DFT results

Calculations on S at the Σ3 (112) coherent twin (symmetric tilt about [1-10]) in bcc W (1.36 solute atoms per nm²) with RPBE (remark: the same calculation in r2SCAN missed its lab check) yield a most negative segregation energy among the sites, from the most stable site in bulk W (negative = attractive) of -0.56 eV.